{"formula": "Cs5AgCl4", "sg": "I4/mmm", "case": "uniaxial strain ∥ [001]: +1.6%", "xc": "r²SCAN", "lowest zone-centre optic mode frequency (negative when imaginary) [1/cm]": 15.71}
{"formula": "B3Al2P2Sb3", "sg": "R3m", "xc": "PET-MAD-S 1.6 (machine-learned potential)", "lowest zone-centre optic mode frequency (negative when imaginary) [1/cm]": 61.05}